Calculated properties

According to HISS, a near-interface O vacancy at Al2O3 on cation-terminated In0.5Ga0.5As(001) (5.8 Å into the amorphous Al2O3 from interface 2, the lower cation-terminated (001) face of In0.5Ga0.5As against Al2O3, at a site bonded to 3 Al) (remark: one site in one model; a metastable level in HSE06; not converged with the cell's size; the same calculation in HSE06 missed its lab check) has a Fermi level position above the In0.5Ga0.5As VBM where the stable charge state changes between +1 and 0 of 0.76 eV.